| Compound | Case | Method | Remark | Mean static permittivity (at fixed strain) | Lowest principal static permittivity (at fixed strain) | Middle principal static permittivity (at fixed strain) | Highest principal static permittivity (at fixed strain) |
|---|---|---|---|---|---|---|---|
| Ge+Sn co-substituted ZrO$_{2}$ with the tetragonal P42/nmc structure (cation-site fractions: 6.25% Ge, 6.25% Sn) | zero pressure, one Zr$_{28}$Ge$_{2}$Sn$_{2}$O$_{64}$ SQS | LDA | the same calculation in r2SCAN+rVV10 missed its lab check; the cell is held, and may deform if free; functionals disagree widely | 34.9 | 21.0 | 41.3 | 42.5 |